We ran MS-PBEl on ReZnPbSrO$_6$ (I$\bar{4}$) and found that its net spin moment is 0.10 μB per atom.